Computed values

Q: What does rev-vdW-DF2 give for the band of the O-H stretch of OH bonded to Si (one mode per cell) at the reacting site before the step O-H* + SiMe3(OEt) → O-SiMe3* + EtOH on a-SiO$_{2}$ (4.1 OH/nm²) (1.5 nm² cell) (remark: such values missed their lab check in r2SCAN+rVV10; one small patch, and a learned potential made the glass)?
A: The harmonic wavenumber is 3706 cm-1.

Task: estimate the r2SCAN+rVV10 result for the band of the bend of SiH bonded to Cl and two Si (the higher in wavenumber of 2 such; one mode per cell) at the reacting site before the step Cl* + H* → HCl(g) (with one atom from each of two neighbouring top atoms that aren't dimerised (SiH-Cl and SiH-H); each site atom also has an outer H) on Si(001)-2×1 with adsorbed H on all spectator sites (2.4 nm² cell).
Answer: harmonic wavenumber 772 cm-1 and harmonic wavenumber with D in place of H 565 cm-1